Relaxed structures from a DFT study of Ge on Si's site at the Si core of the Frank partial of vacancy type in SiC (P63mc)

They can include metastable forms and reference structures, such as a clean host or a free molecule. Learned potentials proposed many of the starting structures, and made any amorphous part.

The defect in the dipole's cell (C360GeSi359), relaxed in r2SCAN:
720
Lattice="15.9459 -19.0004 0.0069 16.0182 19.0004 0.1043 0 0 12.3107" pbc="T T T"
C 15.936 -9.073 0.031
Si 19.473 -8.436 0.049
C 21.252 -8.998 0.052
C 14.196 -6.487 0.051
C 19.481 -6.548 0.072
Si 15.982 -5.929 0.069
Si 21.236 -5.867 0.075
C 16.031 -4.059 0.106
C 21.252 -4.001 0.095
C 10.71 -3.706 0.068
Si 17.795 -3.438 0.111
Si 12.55 -3.335 0.104
C 8.989 2.863 0.12
Si 21.247 3.993 0.148
C 10.689 5.603 0.117
Si 7.117 5.745 0.066
C 16.011 5.93 0.124
C 21.275 5.854 0.107
Si 12.458 6.373 0.12
Si 17.77 6.571 0.116
C 7.127 7.652 0.065
C 12.468 8.252 0.097
C 17.768 8.464 0.091
Si 10.66 8.679 0.087
Si 15.992 9.077 0.091
C 10.663 10.561 0.065
C 17.873 -1.565 0.152
C 12.692 -1.51 0.188
Si 10.981 -0.87 0.237
Si 16.133 -0.935 0.162
Si 21.352 -0.915 0.153
C 16.126 0.93 0.195
Si 14.39 1.55 0.209
Si 19.532 1.551 0.225
C 14.294 3.409 0.164
C 19.491 3.422 0.158
Si 10.734 3.744 0.155
Si 16.032 4.056 0.154
C 11.044 0.918 0.295
C 21.263 0.914 0.309
Si 9.224 1.023 0.399
Si 6.355 0.231 1.223
C 4.493 -0.357 1.344
C 25.261 0.459 1.343
C 7.999 -3.315 1.406
C 2.628 -2.902 1.443
Si 4.457 -2.305 1.417
Si 0.792 0.323 1.425
C 16.782 -16.753 1.468
C 18.617 -14.201 1.519
C 13.232 -14.036 1.499
Si 15.031 -13.488 1.512
Si 20.406 -13.519 1.547
C 15.041 -11.569 1.542
C 9.73 -11.093 1.519
Si 13.286 -10.82 1.536
C 7.945 -8.383 1.501
Si 11.514 -8.144 1.539
C 6.165 -5.672 1.476
Si 7.971 -5.221 1.462
Si 24.226 -1.104 1.537
C 30.901 -0.309 1.541
Si 27.19 0.525 1.49
C 6.349 2.285 1.479
Si 2.664 2.877 1.468
C 20.401 -11.589 1.574
Si 18.607 -10.997 1.562
C 18.598 -9.097 1.581
C 13.266 -8.928 1.555
C 23.925 -8.749 1.601
Si 16.83 -8.457 1.577
Si 22.118 -8.307 1.596
C 16.844 -6.567 1.605
C 22.118 -6.439 1.611
C 11.52 -6.263 1.557
Si 18.61 -5.938 1.615
Si 13.34 -5.831 1.592
Si 23.866 -5.713 1.601
C 18.646 -4.065 1.644
C 13.399 -3.982 1.639
C 23.844 -3.892 1.598
Si 20.396 -3.406 1.643
Si 9.818 -3.01 1.61
Si 25.497 -2.977 1.591
C 29.115 -2.943 1.571
C 27.364 2.52 1.561
Si 29.186 3.026 1.574
Si 8.038 3.306 1.632
Si 23.875 3.805 1.577
C 8.029 5.217 1.618
C 23.931 5.651 1.589
Si 25.752 6.01 1.602
Si 9.777 6.095 1.647
Si 20.414 6.51 1.644
C 9.797 7.979 1.629
Si 7.982 8.372 1.606
C 15.123 8.422 1.635
C 20.417 8.393 1.622
Si 23.994 8.727 1.608
Si 13.329 8.939 1.631
Si 18.655 9.078 1.625
C 13.32 10.839 1.608
C 18.642 10.976 1.606
Si 11.511 11.296 1.602
Si 22.202 11.418 1.602
Si 16.858 11.632 1.604
C 11.497 13.212 1.589
C 16.842 13.555 1.582
Si 13.22 14.083 1.582
Si 18.639 14.174 1.575
Si 14.975 16.751 1.555
Si 15.183 -3.418 1.651
C 15.278 -1.553 1.699
C 20.488 -1.545 1.686
Si 13.551 -0.915 1.725
Si 18.73 -0.937 1.696
Si 16.957 1.562 1.734
C 11.68 3.32 1.706
C 16.895 3.438 1.697
C 22.091 3.361 1.69
Si 13.411 3.989 1.698
Si 18.641 4.056 1.692
C 13.372 5.84 1.664
C 18.641 5.932 1.659
Si 15.125 6.535 1.659
C 9.951 -1.179 1.805
C 13.569 0.926 1.758
C 18.693 0.927 1.755
Si 11.829 1.506 1.809
Si 22.165 1.514 1.879
C 8.765 -0.068 2.047
C 7.282 -0.558 2.611
Si 24.48 1.275 2.829
Si 7.181 -2.508 2.9
Si 3.567 0.305 2.916
C 14.04 -16.692 3.003
Si 15.873 -16.098 3.012
C 15.913 -14.173 3.046
Si 12.381 -13.296 3.043
Si 8.847 -7.846 3.04
C 8.833 -5.947 3.018
Si 5.313 -4.946 3.007
C 5.346 -3.002 2.966
C 1.721 -0.325 2.953
C 28.062 -0.271 3.046
C 3.586 2.237 2.998
Si 5.404 2.908 3.026
Si 17.712 -13.556 3.062
C 17.717 -11.637 3.093
C 12.383 -11.382 3.07
Si 15.942 -10.969 3.087
Si 21.264 -10.886 3.122
Si 10.637 -10.565 3.06
C 15.936 -9.074 3.109
C 21.252 -8.998 3.13
C 10.601 -8.674 3.071
Si 14.178 -8.365 3.101
Si 19.473 -8.436 3.127
Si 24.799 -8.043 3.141
C 14.196 -6.487 3.128
C 19.481 -6.547 3.15
C 24.8 -6.172 3.138
Si 15.982 -5.929 3.147
Si 10.662 -5.569 3.095
Si 26.522 -5.27 3.134
C 10.71 -3.706 3.145
Si 22.991 -3.318 3.136
C 26.493 -3.339 3.128
Si 28.16 -2.337 3.101
C 23.155 -1.422 3.11
Si 29.963 0.355 3.073
C 24.696 3.093 3.093
Si 26.543 3.325 3.111
C 5.383 4.87 3.079
C 26.6 5.249 3.135
Si 7.117 5.745 3.144
Si 23.073 6.333 3.139
C 7.127 7.652 3.142
C 23.076 8.207 3.146
C 10.663 10.561 3.143
C 21.304 10.849 3.143
C 15.975 10.98 3.147
Si 14.175 11.549 3.143
Si 19.539 11.587 3.141
C 14.149 13.489 3.123
C 19.529 13.507 3.119
Si 15.93 14.185 3.118
C 15.906 16.115 3.096
Si 17.729 16.75 3.084
Si 21.236 -5.867 3.153
C 16.031 -4.059 3.184
C 21.253 -4.001 3.173
Si 17.795 -3.438 3.189
Si 12.55 -3.335 3.182
C 17.873 -1.565 3.23
Si 16.133 -0.935 3.241
Si 21.359 -0.914 3.229
C 8.989 2.863 3.198
C 14.294 3.409 3.242
C 19.492 3.422 3.235
Si 10.734 3.744 3.233
Si 21.248 3.991 3.225
Si 16.032 4.056 3.232
C 10.689 5.603 3.194
C 16.01 5.93 3.202
C 21.275 5.853 3.184
Si 12.458 6.373 3.198
Si 17.77 6.571 3.194
C 12.468 8.251 3.175
C 17.768 8.463 3.169
Si 10.66 8.679 3.165
Si 21.321 8.959 3.156
Si 15.992 9.077 3.169
C 12.692 -1.51 3.266
Si 10.981 -0.87 3.314
C 16.125 0.93 3.273
Si 14.39 1.55 3.287
Si 19.54 1.551 3.301
C 11.044 0.918 3.373
C 21.278 0.916 3.382
Si 9.224 1.024 3.477
Si 6.356 0.232 4.3
C 4.494 -0.357 4.421
C 25.258 0.461 4.421
C 16.782 -16.753 4.545
Si 7.971 -5.221 4.539
C 7.999 -3.315 4.484
C 2.63 -2.902 4.52
Si 4.458 -2.305 4.494
Si 0.791 0.323 4.501
Si 2.664 2.877 4.546
C 18.617 -14.201 4.597
C 13.232 -14.037 4.577
Si 15.031 -13.488 4.59
Si 20.406 -13.519 4.625
C 15.041 -11.569 4.62
C 9.73 -11.096 4.595
Si 18.607 -10.997 4.639
Si 13.285 -10.821 4.613
C 13.266 -8.929 4.632
C 7.945 -8.383 4.578
Si 11.514 -8.144 4.616
C 11.52 -6.263 4.634
C 6.165 -5.672 4.553
C 29.112 -2.937 4.643
Si 24.228 -1.104 4.616
C 30.895 -0.308 4.613
Si 27.187 0.53 4.555
C 6.349 2.285 4.557
C 27.364 2.521 4.639
Si 14.974 16.752 4.631
C 20.401 -11.589 4.652
C 18.598 -9.097 4.659
C 23.925 -8.749 4.678
Si 16.83 -8.457 4.655
Si 22.118 -8.307 4.674
C 16.845 -6.568 4.682
C 22.118 -6.439 4.688
Si 18.61 -5.937 4.692
Si 13.34 -5.831 4.67
Si 23.866 -5.713 4.678
C 18.647 -4.064 4.721
C 13.399 -3.982 4.717
C 23.844 -3.892 4.675
Si 15.183 -3.418 4.728
Si 20.397 -3.405 4.72
Si 9.818 -3.01 4.688
Si 25.497 -2.978 4.67
Si 29.186 3.026 4.652
Si 8.038 3.307 4.71
Si 23.877 3.801 4.654
C 8.029 5.217 4.696
C 23.932 5.648 4.666
C 13.372 5.84 4.741
C 18.641 5.932 4.736
Si 25.753 6.005 4.678
Si 9.777 6.095 4.725
Si 15.125 6.535 4.737
Si 20.414 6.51 4.721
C 9.797 7.979 4.706
Si 7.982 8.372 4.683
C 15.123 8.421 4.712
C 20.417 8.393 4.699
Si 23.994 8.727 4.686
Si 13.329 8.939 4.709
Si 18.655 9.078 4.703
C 13.319 10.838 4.685
C 18.642 10.976 4.684
Si 11.511 11.296 4.679
Si 22.203 11.418 4.679
Si 16.859 11.632 4.681
C 11.497 13.212 4.666
C 16.843 13.554 4.66
Si 13.219 14.084 4.658
Si 18.64 14.173 4.653
C 15.278 -1.554 4.777
C 20.491 -1.544 4.762
Si 13.551 -0.915 4.803
Si 18.732 -0.937 4.773
C 13.569 0.926 4.836
C 18.697 0.927 4.83
Si 16.959 1.562 4.811
C 11.68 3.32 4.784
C 16.896 3.438 4.774
C 22.092 3.36 4.768
Si 13.411 3.989 4.775
Si 18.641 4.056 4.769
C 9.951 -1.179 4.882
Si 11.829 1.506 4.887
Si 22.167 1.515 4.96
C 8.765 -0.068 5.124
C 7.282 -0.558 5.689
Si 24.479 1.275 5.908
C 5.346 -3.002 6.044
Si 7.181 -2.508 5.978
C 1.721 -0.325 6.029
Si 3.567 0.305 5.993
C 14.04 -16.692 6.081
Si 15.873 -16.098 6.09
C 15.913 -14.173 6.124
Si 17.712 -13.556 6.139
Si 12.381 -13.296 6.121
C 12.383 -11.382 6.148
Si 10.637 -10.565 6.137
C 10.601 -8.674 6.148
Si 8.847 -7.846 6.117
C 8.833 -5.947 6.096
Si 5.313 -4.946 6.084
C 28.061 -0.272 6.108
Si 29.963 0.354 6.147
C 3.586 2.237 6.076
Si 5.404 2.908 6.104
C 17.717 -11.637 6.171
Si 15.942 -10.969 6.164
Si 21.264 -10.886 6.199
C 15.936 -9.074 6.186
C 21.252 -8.998 6.207
Si 14.178 -8.365 6.178
Si 19.473 -8.436 6.204
Si 24.799 -8.043 6.218
C 14.196 -6.487 6.206
C 19.481 -6.547 6.228
C 24.801 -6.172 6.216
Si 15.982 -5.929 6.224
Si 21.236 -5.867 6.23
Si 10.662 -5.569 6.173
Si 26.522 -5.27 6.212
C 10.71 -3.706 6.223
Si 22.991 -3.318 6.214
C 26.494 -3.34 6.205
Si 28.16 -2.338 6.175
C 23.155 -1.421 6.188
C 24.697 3.094 6.171
Si 26.543 3.325 6.189
C 5.383 4.87 6.157
C 26.6 5.249 6.213
Si 7.117 5.745 6.222
Si 23.073 6.333 6.215
C 7.127 7.652 6.22
C 23.076 8.208 6.223
C 17.769 8.463 6.246
Si 10.66 8.679 6.242
Si 21.321 8.959 6.233
Si 15.992 9.077 6.246
C 10.663 10.561 6.22
C 21.304 10.849 6.221
C 15.975 10.98 6.224
Si 14.175 11.549 6.219
Si 19.539 11.587 6.219
C 14.15 13.489 6.198
C 19.529 13.507 6.196
Si 15.93 14.185 6.194
C 15.906 16.115 6.171
Si 17.729 16.75 6.16
C 16.031 -4.059 6.261
C 21.253 -4 6.25
Si 17.795 -3.438 6.266
Si 12.55 -3.335 6.26
C 17.873 -1.565 6.307
C 12.692 -1.51 6.343
Si 16.133 -0.935 6.318
Si 21.358 -0.914 6.307
C 8.989 2.863 6.275
C 14.294 3.409 6.319
C 19.492 3.422 6.312
Si 10.734 3.744 6.31
Si 21.247 3.993 6.302
Si 16.032 4.056 6.31
C 10.689 5.603 6.272
C 16.011 5.929 6.28
C 21.275 5.853 6.261
Si 12.458 6.373 6.275
Si 17.77 6.571 6.271
C 12.468 8.251 6.253
Si 10.981 -0.87 6.392
C 16.127 0.93 6.35
Si 14.391 1.55 6.364
Si 19.539 1.551 6.379
C 11.044 0.918 6.451
C 21.276 0.916 6.46
Si 9.224 1.023 6.554
Si 6.355 0.231 7.378
C 4.493 -0.357 7.499
C 25.26 0.458 7.5
C 16.782 -16.754 7.623
C 6.165 -5.672 7.631
Si 7.971 -5.221 7.617
C 7.999 -3.315 7.561
C 2.628 -2.902 7.598
Si 4.457 -2.305 7.572
Si 0.792 0.323 7.576
Si 27.191 0.524 7.621
C 6.349 2.285 7.634
Si 2.664 2.877 7.623
C 18.617 -14.201 7.674
C 13.232 -14.037 7.655
Si 15.031 -13.488 7.668
Si 20.406 -13.519 7.703
C 15.041 -11.569 7.698
C 20.401 -11.589 7.729
C 9.73 -11.093 7.672
Si 18.607 -10.997 7.717
Si 13.286 -10.82 7.691
C 18.598 -9.097 7.736
C 13.266 -8.928 7.71
Si 16.83 -8.457 7.732
C 7.945 -8.383 7.656
Si 11.514 -8.144 7.694
C 11.52 -6.263 7.712
Si 13.34 -5.831 7.747
Si 25.497 -2.978 7.747
C 29.116 -2.944 7.715
Si 24.226 -1.106 7.695
C 30.901 -0.309 7.686
C 27.365 2.519 7.718
Si 29.186 3.026 7.73
Si 23.875 3.806 7.73
C 23.931 5.652 7.742
C 11.497 13.212 7.744
C 16.842 13.554 7.737
Si 13.22 14.082 7.733
Si 18.639 14.174 7.73
Si 14.975 16.751 7.706
C 23.925 -8.749 7.756
Si 22.118 -8.308 7.751
C 16.844 -6.567 7.76
C 22.118 -6.439 7.766
Si 18.61 -5.938 7.77
Si 23.866 -5.714 7.755
C 18.646 -4.064 7.799
C 13.399 -3.982 7.794
C 23.845 -3.894 7.752
Si 15.183 -3.418 7.806
Si 20.396 -3.406 7.798
Si 9.818 -3.01 7.765
C 20.489 -1.544 7.839
Si 18.731 -0.937 7.85
Si 8.038 3.306 7.788
C 22.09 3.363 7.845
Si 18.641 4.056 7.847
C 8.029 5.217 7.774
C 13.372 5.84 7.819
C 18.641 5.932 7.814
Si 25.752 6.011 7.754
Si 9.777 6.095 7.802
Si 15.126 6.535 7.814
Si 20.414 6.51 7.798
C 9.797 7.979 7.784
Si 7.982 8.372 7.761
C 15.123 8.422 7.79
C 20.418 8.393 7.777
Si 23.994 8.728 7.763
Si 13.329 8.939 7.787
Si 18.655 9.078 7.781
C 13.32 10.839 7.763
C 18.642 10.976 7.761
Si 11.511 11.296 7.757
Si 22.202 11.418 7.757
Si 16.858 11.632 7.759
C 15.278 -1.554 7.854
Si 13.551 -0.915 7.88
C 13.569 0.926 7.913
C 18.697 0.928 7.908
Si 16.96 1.562 7.889
C 11.68 3.32 7.861
C 16.896 3.438 7.852
Si 13.411 3.989 7.853
C 9.951 -1.179 7.96
Si 11.829 1.506 7.964
Si 22.165 1.518 8.036
C 8.765 -0.068 8.202
C 7.282 -0.558 8.766
Si 24.463 1.285 8.969
C 5.346 -3.002 9.122
Si 7.181 -2.508 9.055
C 1.719 -0.325 9.107
C 28.093 -0.305 9.138
Si 3.566 0.305 9.071
C 14.038 -16.694 9.159
Si 15.872 -16.099 9.168
C 15.913 -14.173 9.202
Si 17.712 -13.556 9.217
Si 12.382 -13.292 9.198
C 17.717 -11.637 9.248
C 12.384 -11.38 9.225
Si 15.943 -10.968 9.242
Si 10.637 -10.565 9.215
C 10.6 -8.674 9.226
Si 8.847 -7.846 9.195
C 8.833 -5.947 9.174
Si 5.313 -4.946 9.162
Si 28.167 -2.345 9.245
Si 29.969 0.349 9.218
C 3.586 2.237 9.154
Si 5.404 2.908 9.182
C 24.695 3.1 9.245
C 5.382 4.87 9.235
C 15.904 16.115 9.25
Si 17.728 16.75 9.238
Si 21.264 -10.886 9.277
C 15.936 -9.073 9.264
C 21.252 -8.998 9.285
Si 14.179 -8.364 9.256
Si 19.473 -8.436 9.282
Si 24.799 -8.043 9.296
C 14.196 -6.487 9.283
C 19.481 -6.548 9.305
C 24.8 -6.171 9.294
Si 15.982 -5.929 9.302
Si 21.235 -5.868 9.308
Si 10.662 -5.569 9.25
Si 26.522 -5.27 9.289
C 16.031 -4.059 9.339
C 21.252 -4.002 9.328
C 10.71 -3.706 9.301
Si 17.795 -3.438 9.344
Si 12.55 -3.335 9.338
Si 22.989 -3.321 9.289
C 26.495 -3.339 9.282
C 23.147 -1.43 9.261
Si 26.539 3.341 9.261
C 26.599 5.259 9.287
C 10.689 5.603 9.35
Si 7.117 5.745 9.3
C 21.275 5.854 9.34
Si 23.073 6.333 9.294
Si 17.77 6.571 9.349
C 7.127 7.652 9.298
C 23.076 8.208 9.301
C 12.468 8.252 9.33
C 17.769 8.464 9.324
Si 10.66 8.679 9.32
Si 21.321 8.959 9.311
Si 15.992 9.077 9.324
C 10.663 10.561 9.298
C 21.304 10.849 9.298
C 15.975 10.98 9.302
Si 14.175 11.55 9.298
Si 19.538 11.587 9.296
C 14.148 13.491 9.277
C 19.529 13.508 9.274
Si 15.929 14.186 9.272
C 17.873 -1.565 9.384
C 12.692 -1.51 9.421
Si 16.133 -0.935 9.395
Si 21.356 -0.915 9.384
C 16.126 0.93 9.427
Si 14.39 1.55 9.442
C 8.989 2.863 9.353
C 14.294 3.409 9.397
C 19.492 3.422 9.39
Si 10.734 3.744 9.388
Si 21.247 3.993 9.38
Si 16.032 4.056 9.387
C 16.011 5.93 9.357
Si 12.458 6.373 9.353
Si 10.981 -0.87 9.47
C 11.044 0.918 9.528
C 21.279 0.916 9.54
Si 19.541 1.552 9.458
Si 9.224 1.024 9.632
Si 6.355 0.232 10.456
C 7.999 -3.315 10.639
Si 4.457 -2.305 10.65
C 4.492 -0.357 10.577
C 25.173 0.475 10.573
C 16.782 -16.754 10.701
C 13.237 -14.028 10.733
Si 15.033 -13.484 10.745
C 7.945 -8.383 10.734
C 6.165 -5.672 10.709
Si 7.97 -5.221 10.695
C 2.628 -2.902 10.676
Si 0.789 0.323 10.656
Ge 27.177 0.522 10.711
C 6.349 2.285 10.712
Si 2.664 2.877 10.701
C 18.617 -14.201 10.752
Si 20.406 -13.519 10.78
C 15.043 -11.566 10.775
C 20.401 -11.589 10.807
C 9.73 -11.093 10.751
Si 18.607 -10.997 10.794
Si 13.286 -10.819 10.769
C 18.598 -9.097 10.814
C 13.266 -8.928 10.788
C 23.925 -8.749 10.834
Si 16.83 -8.457 10.81
Si 22.118 -8.307 10.829
Si 11.514 -8.144 10.771
C 16.844 -6.567 10.837
C 22.118 -6.438 10.844
C 11.52 -6.263 10.789
Si 18.61 -5.938 10.847
Si 13.34 -5.831 10.825
Si 23.866 -5.711 10.834
C 23.845 -3.89 10.831
Si 9.818 -3.01 10.843
Si 25.5 -2.972 10.825
C 29.111 -2.937 10.798
Si 24.205 -1.111 10.772
C 30.893 -0.308 10.768
C 27.364 2.588 10.796
Si 29.19 3.038 10.807
Si 23.876 3.804 10.809
C 23.931 5.65 10.821
Si 25.752 6.01 10.834
Si 7.982 8.372 10.839
Si 23.994 8.728 10.841
C 13.319 10.839 10.841
C 18.642 10.977 10.839
Si 11.511 11.296 10.835
Si 22.202 11.418 10.835
Si 16.858 11.633 10.837
C 11.496 13.212 10.822
C 16.842 13.555 10.815
Si 13.218 14.085 10.813
Si 18.639 14.174 10.808
Si 14.973 16.752 10.786
C 18.646 -4.065 10.876
C 13.399 -3.982 10.872
Si 15.183 -3.418 10.884
Si 20.396 -3.406 10.875
C 15.278 -1.553 10.932
C 20.489 -1.545 10.917
Si 18.73 -0.937 10.928
Si 8.038 3.306 10.865
C 11.68 3.32 10.939
C 16.896 3.439 10.93
C 22.09 3.363 10.924
Si 13.411 3.989 10.931
Si 18.641 4.056 10.925
C 8.029 5.217 10.851
C 13.372 5.84 10.897
C 18.641 5.932 10.892
Si 9.777 6.095 10.88
Si 15.126 6.535 10.892
Si 20.414 6.511 10.876
C 9.797 7.979 10.862
C 15.123 8.422 10.868
C 20.417 8.393 10.854
Si 13.329 8.94 10.864
Si 18.655 9.078 10.858
C 9.951 -1.179 11.038
Si 13.551 -0.915 10.958
C 13.569 0.926 10.991
C 18.695 0.927 10.985
Si 11.829 1.506 11.042
Si 16.958 1.562 10.965
Si 22.156 1.519 11.127
C 8.765 -0.068 11.28
C 7.282 -0.558 11.844
Si 7.181 -2.508 12.133
Si 3.566 0.305 12.149
Si 24.453 1.285 12.079
C 14.038 -16.693 12.236
Si 15.872 -16.098 12.245
Si 5.313 -4.946 12.24
C 5.346 -3.002 12.199
C 1.719 -0.325 12.185
C 3.586 2.237 12.231
C 15.913 -14.172 12.279
Si 17.712 -13.556 12.295
Si 12.382 -13.292 12.277
C 17.717 -11.637 12.326
C 12.384 -11.379 12.303
Si 15.943 -10.968 12.32
Si 10.637 -10.565 12.293
C 10.6 -8.674 12.304
Si 14.178 -8.364 12.334
Si 8.847 -7.846 12.273
C 8.833 -5.947 12.251
Si 10.662 -5.569 12.328
Si 28.167 -2.344 12.342
C 23.146 -1.423 12.346
C 28.093 -0.305 12.329
Si 29.97 0.35 12.313
Si 5.404 2.908 12.259
C 24.697 3.101 12.329
Si 26.54 3.342 12.349
C 5.382 4.87 12.312
C 15.904 16.115 12.328
Si 17.728 16.75 12.316
Si 21.264 -10.886 12.354
Si 24.799 -8.043 12.374
C 24.8 -6.171 12.371
Si 26.522 -5.27 12.367
Si 22.989 -3.319 12.37
C 26.495 -3.339 12.361
C 26.599 5.259 12.372
Si 23.073 6.333 12.372
C 23.076 8.207 12.379
Si 21.321 8.959 12.389
C 21.304 10.849 12.376
C 15.975 10.98 12.38
Si 14.175 11.55 12.375
Si 19.538 11.587 12.374
C 14.148 13.491 12.355
C 19.529 13.507 12.352
Si 15.929 14.186 12.35
